Calculated properties

Ru2Fe2Co2O9 (#165) by PBE+U → energy of formation -1.43 eV per atom
La3Si2F (#115) by r2SCAN (remark: doubtful: it includes the strain energy of another functional's geometry) → energy of formation -1.31 eV per atom
Ru3NiGeSi3 (Pm) by LDA (remark: doubtful: it includes the strain energy of another functional's geometry) → energy of formation -0.52 eV per atom
TlGaSSe (P-6m2) by HSE06 → theoretical band gap 0.64 eV
YCd4SbO4 (P4/mmm) by LDA → elastic constant C44 30.59 GPa
LiFeP (P4/nmm), +3% uniaxial strain along [001] by PBEsol (remark: without LO-TO splitting) → top optical phonon 422 cm⁻¹
BiTaK2S6 (#123) by SevenNet-0 (machine-learned potential) (remark: without LO-TO splitting) → top optical phonon 376 cm⁻¹
GaSc4N5 (#160) by PET-MAD-S 1.6+D3(BJ) (machine-learned potential) (remark: without LO-TO splitting) → top optical phonon 697 cm⁻¹